First-principles data

With HSE06, we obtain for AgCaF5 (P-1, No. 2) a calculated least direct gap of 3.00 eV and a calculated band gap with spin-orbit coupling of 2.96 eV.
Calculations on V2Ta2RaO11 (R-3m, No. 166) with r2SCAN yield a calculated least direct gap of 3.07 eV and a calculated band gap with spin-orbit coupling of 2.97 eV.